Computed values

MgAl [Pmma] | r2SCAN meta-GGA | mean atoms-in-molecules (AIM) charge on Mg 1.48 e | mean atoms-in-molecules (AIM) charge on Al -1.48 e
CsV3O(PO4)(P2O7)2 [Cm] | r2SCAN+U | electron effective mass in a direction tilted 5 degrees from the c axis 4.3 m_0 | electron effective mass along b 6.3 m_0 | electron mass in a direction 5° away from the perpendicular to the b–c plane 11 m_0